* Sr2CaRh2 (space group Immm): r2SCAN meta-GGA bulk modulus K 42 GPa
* Zr3NiPt2Ga2Al (space group Amm2): r2SCAN meta-GGA ρλ along the worst axis 410 ×10⁻¹⁶ Ω m²